Calculated properties

At the RPBE-D3//r2SCAN+rVV10 level, Pt(MeCp)Me3 adsorbed on hydroxylated hexagonal La2O3(0001), with 10.0 OH per nm² (adsorbed as the whole molecule, 0.83 per square nanometre) (remark: not checked against measurements; one of several forms of this termination; the surface is metastable, as it has a lower form) shows an adsorption energy (negative if bound) of -0.93 eV.

At the ωB97M-V/C-PCM//B3LYP-D4 with no outer waters level, the aqueous equilibrium [SnCl3]⁻ + Cl⁻ ⇌ [SnCl4]²⁻ (remark: the same calculation in ωB97M-V/SMD missed its lab check) shows a log10 of the binding constant at 25 °C of -1.6.